Computed values

compound & case & theory & remark & result \\
\hline
amorphous 1:1:4 indium-gallium-zinc oxide & O atom (bonded to 1 Ga and 3 Zn; to 1 Ga and 2 Zn without the defect; 3.20 Å from the defect) at interstitial H (charge +1; as a hydroxyl; nearest metals Zn at 2.4 Å, Zn at 2.4 Å, Zn at 2.5 Å, Zn at 2.7 Å and Zn at 2.8 Å) & LAK on r2SCAN geometries & such values missed their lab check; a learned potential made the glass & ¹⁷O quadrupolar coupling constant C_Q -3.19 MHz \\
clean (010) face of orthorhombic NiSi (Pnma, shortest axis b) & surface Si atom (bonded to 4 Ni, and to C of the adsorbate; 0.2 Å above the adsorbate-free surface's top heavy atom) beside reacted CF2 (split into CF (on Ni and Si) and F (on Si)), at a coverage of 0.89/nm² & PBEsol ΔSCF on r2SCAN+rVV10 geometries & its lab check passed, but had no case like this; the thin slab distorts; the surface is metastable, as it has a lower form; other products may be lower & BE(Si 2p3/2) relative to the Fermi edge with single-line experimental calibration 99.33 eV; ΔBE(Si 2p3/2) vs. the substrate peak -0.43 eV \\